DFT results

In4AuNi7 in P-6m2, P = 16 GPa by DFT-PBEsol → dilatation ΔV/V -8.174 %
Al2LuLaO6 in P4/mmm, P = 3 GPa by DFT-PBE → dilatation ΔV/V -1.459 %
HfAl2CaO6 in R32, P = 12 GPa by DFT-PBEsol → dilatation ΔV/V -5.316 %
Si7C6Ge in R3m, P = 4 GPa by rev-vdW-DF2 → dilatation ΔV/V -5.233 %